## IrMg₂CuO₆ (No. 1)
r2SCAN results
spin-orbit-corrected cohesive energy E_coh: 4.69 eV/atom